{"formula": "monoclinic In2Ba2O5", "sg": "C2/m, #12", "case": "(001) surface plane, 11.9 Å slab", "xc": "hybrid DFT (HSE06)", "mean distance to the nearest neighbour [Å]": 2.154, "distance between the film's outermost nuclei [Å]": 11.00, "shortest distance between two atoms [Å]": 1.979}
{"formula": "orthorhombic ZnTi2Ge3", "sg": "Amm2, #38", "case": "(010) surface plane, 9.1 Å slab", "xc": "hybrid DFT (HSE06)", "computed band gap [eV]": 0.00}
{"formula": "PuOF", "sg": "P4/nmm", "case": "(100) surface, 7.8 Å film", "xc": "PBEsol+SOC", "net magnetic moment [μB/atom]": 1.56}
{"formula": "tetragonal Al2YLa", "sg": "P4/mmm, #123", "case": "(110) surface plane, 10.3 Å slab", "xc": "DFT (LDA)", "density of states within about 0.2 eV of the Fermi level [states/eV per atom]": 0.661}
{"formula": "hexagonal HfBeSi", "sg": "P63/mmc, #194", "case": "(11-20) surface plane, 5.5 Å slab", "xc": "DFT (r2SCAN)", "work function [eV]": 4.36}
{"formula": "monoclinic NiPdCo2Ge8", "sg": "C2, #5", "xc": "DFT (r2SCAN)", "density [g/cm³]": 7.947, "mean distance to the nearest neighbour [Å]": 2.454, "lattice constant a [Å]": 5.721, "lattice constant b [Å]": 11.04, "lattice constant c [Å]": 5.716, "β of the conventional cell [°]": 90.06}
{"formula": "AuCuIn", "sg": "I4mm", "case": "Ni substituting for Cu, 1 in 9", "xc": "vdW-DF-cx", "density of states within about 0.4 eV of the Fermi level [states/eV per atom]": 0.332}
{"formula": "trigonal ordered Cd0.625Zn0.375S0.375Se0.625", "sg": "P3m1, #156", "case": "Te substitutional on S (site 1 of 3), 1-in-9 replacement", "xc": "DFT (LDA)", "remark": "doubtful: it includes the strain energy of another functional's geometry", "substitution energy [eV]": 0.52}
{"formula": "hexagonal TaC", "sg": "P63/mmc, #194", "case": "Mo substitutional on Ta, 1-in-18 replacement", "xc": "DFT (r2SCAN)", "lattice constant a [Å]": 3.126, "lattice constant c [Å]": 5.522, "mean distance from the doped site to its 6 nearest neighbours [Å]": 2.282, "change in volume per atom [%]": -0.536}
{"formula": "monoclinic NiV2Si2", "sg": "C2/m, #12", "xc": "PET-OMat-S (machine-learned potential)", "formation energy [eV/atom]": -0.47}
{"formula": "hexagonal Ti5Mg", "sg": "P-6m2, #187", "xc": "SG4", "density of states within about 0.2 eV of the Fermi level [states/eV per atom]": 1.040}
{"formula": "orthorhombic AlYO3", "sg": "Pnma, #62", "case": "Pd substitutional on Al, dopant: Pd, 25%", "xc": "DFT (r2SCAN)", "net spin moment of the cell [μB]": 1, "largest spin moment on one atom [μB]": 0.601}
{"formula": "orthorhombic Sc3CAs", "sg": "Cmcm, #63", "case": "La substitutional on Sc (14-fold site), dopant: La, 5.56%", "xc": "hybrid DFT (HSE06)", "density of states within about 0.4 eV of the Fermi level [states/eV per atom]": 0.528}
{"formula": "A15 Mo3Si", "sg": "Pm-3n", "case": "Au substituting for Si, 1 in 8", "xc": "DFT (r2SCAN)", "density of states within about 0.4 eV of the Fermi level [states/eV per atom]": 0.471}
{"formula": "rhombohedral Sc8C3Se3O", "sg": "R-3m, #166", "case": "neutral O interstitial, 30-atom supercell", "xc": "DFT (r2SCAN)", "largest shift of a host atom [Å]": 0.210}
{"formula": "rhombohedral V7Ta6", "sg": "R-3m, #166", "case": "(10-11) surface plane, 8.5 Å slab", "xc": "DFT (r2SCAN)", "surface energy [J/m2]": 2.89}
{"formula": "cubic FeLiCs2Cl6", "sg": "Fm-3m, #225", "case": "(110) surface plane, 10.6 Å slab", "xc": "hybrid DFT (HSE06)", "remark": "not the ground state", "mean distance to the nearest neighbour [Å]": 2.621, "distance between the film's outermost nuclei [Å]": 10.51, "shortest distance between two atoms [Å]": 2.262}
{"formula": "Ba2CuZn", "sg": "R3m", "case": "(11-20) surface, 8.9 Å film", "xc": "hybrid DFT (HSE06)", "work function [eV]": 2.48}
{"formula": "rhombohedral ordered ZnSn0.5Ge0.5O3", "sg": "R3, #146", "xc": "DFT-PBEsol", "volume [Å³/atom]": 10.4}
{"formula": "monoclinic HfSi4Ge2C7", "sg": "Cm, #8", "xc": "DFT (r2SCAN)", "remark": "doubtful", "hole mass (harmonic mean over directions) [m_e]": 0.836}
{"formula": "SrRhGe3", "sg": "I4mm", "case": "neutral Sr vacancy, 25-atom cell", "xc": "DFT-PBEsol", "density of states within about 0.4 eV of the Fermi level [states/eV per atom]": 0.472}
{"formula": "rhombohedral Ni3Co3W2", "sg": "R32, #155", "xc": "DFT (r2SCAN)", "lattice constant a [Å]": 6.698, "lattice constant c [Å]": 7.181, "density [g/cm³]": 12.87, "mean distance to the nearest neighbour [Å]": 2.345, "shortest distance between two atoms [Å]": 2.294}
{"formula": "rhombohedral Al2Ga2Co3", "sg": "R-3m, #166", "case": "(0001) surface plane, 6.4 Å slab", "xc": "DFT (LDA)", "density of states within about 0.2 eV of the Fermi level [states/eV per atom]": 0.668}
{"formula": "tetragonal AgBa2SbO6", "sg": "I4/m, #87", "case": "(100) surface plane, 8.4 Å slab", "xc": "hybrid DFT (HSE06)", "computed smallest direct gap [eV]": 1.461}
{"formula": "tetragonal CaCs2Cl2I2", "sg": "I4/mmm, #139", "xc": "PET-OMat-S (machine-learned potential)", "lowest optical phonon at the zone centre (negative if imaginary) [cm⁻¹]": 27.64}
{"formula": "PbPo", "sg": "Fm-3m", "case": "(110) surface, 13.9 Å film", "xc": "DFT-PBEsol", "electron affinity [eV]": 4.23}
{"formula": "Y3CuAl3Si2", "sg": "P31m", "case": "Sn substituting for Al, 1 in 9", "xc": "hybrid DFT (HSE06)", "remark": "doubtful: it includes the strain energy of another functional's geometry", "substitution energy [eV]": 0.34}
{"formula": "triclinic PtTiSeSTe2", "sg": "P1, #1", "xc": "rev-vdW-DF2", "remark": "doubtful: it relaxed to a cell whose proportions differ from the given one's by over 8%", "density of states within about 0.4 eV of the Fermi level [states/eV per atom]": 0.299, "energy of mixing from TiPtSe2Te2 and TiPtS2Te2 in the Cm structure [meV/atom]": -0.482}
{"formula": "tetragonal BiSc4Te3", "sg": "I4/mmm, #139", "case": "In substitutional on Bi, 1-in-4 replacement", "xc": "hybrid DFT (HSE06)", "density of states within about 0.4 eV of the Fermi level [states/eV per atom]": 0.485}
{"formula": "orthorhombic Al4CuNiCo2", "sg": "Amm2, #38", "case": "neutral vacant Al site (site 1 of 2), 32-atom supercell", "xc": "DFT (r2SCAN)", "density of states within about 0.4 eV of the Fermi level [states/eV per atom]": 0.509}
{"formula": "ZrNi2Si", "case": "(10-10) film, about 10 Å thick (on the ordered crystal's own axes), with Pt for the outermost Ni", "xc": "N12", "density of states within about 0.2 eV of the Fermi level [states/eV per atom]": 0.706}
{"formula": "tetragonal Hf4CN", "sg": "I41md, #109", "case": "(100) surface plane, 7.5 Å slab", "xc": "hybrid DFT (HSE06)", "computed band gap [eV]": 0.00}